DFT results

With PET-OMAD-S (machine-learned potential), we obtain for Si₃CSn₂ (Imm2) ((100) biaxial strain, ε∥ = +1.5%, ε⊥ = 0) (remark: without LO-TO splitting) a highest-frequency Γ mode without LO–TO splitting of 515 cm^-1.
With N12, we obtain for Hf₂Si₂SeS (P4mm) (using the Hf₂Ge₂SeS cell parameters) (remark: without LO-TO splitting) a highest-frequency Γ mode without LO–TO splitting of 331 cm^-1.
With HSE06, we obtain for MoPt2-type VPt2 (Immm) (remark: without LO-TO splitting) a highest-frequency Γ mode without LO–TO splitting of 239 cm^-1.
With PBEsol, we obtain for Co₂ZnSn (Fm3̄m) (+0.8% biaxial strain parallel to (110)) (remark: without LO-TO splitting) a highest-frequency Γ mode without LO–TO splitting of 234 cm^-1.
With LDA, we obtain for MnAl₅ (P6̄2m) (+1% biaxial strain parallel to (0001)) (remark: without LO-TO splitting) a highest-frequency Γ mode without LO–TO splitting of 420 cm^-1.
With r2SCAN, we obtain for PbGe₇ (R3) (remark: without LO-TO splitting) a highest-frequency Γ mode without LO–TO splitting of 257 cm^-1.
Calculations on Ba₂VO₄ (I4/mmm) (+3% biaxial strain parallel to (100)) with PBEsol (remark: without LO-TO splitting) yield a highest-frequency Γ mode without LO–TO splitting of 493 cm^-1.
With r2SCAN, we obtain for CdZn₆Te₇ (R3m) (remark: without LO-TO splitting) a highest-frequency Γ mode without LO–TO splitting of 199 cm^-1.